Si<sub>7</sub>CGe<sub>6</sub> (R3, no. 146), neutral F<sub>i</sub>, supercell size: 28 atoms
functional: WC
remark: doubtful
net spin moment of the cell: 0.001 μB
largest spin moment on one atom: 0.000 μB

Ba<sub>2</sub>ZnAl (R3m, no. 160)
functional: r2SCAN+D3(BJ)-ATM
density of states within about 0.4 eV of the Fermi level: 0.970 states/eV per atom